First-principles data

vdW-DF-cx predicts that ScAg3AsPO8 (Cm) (remark: doubtful: the cell and its end members may not have kept one structure) has an enthalpy of mixing ΔH<sub>mix</sub> from the C2/m end members ScAg<sub>3</sub>As<sub>2</sub>O<sub>8</sub> and ScAg<sub>3</sub>P<sub>2</sub>O<sub>8</sub> of 3.943 meV atom⁻¹.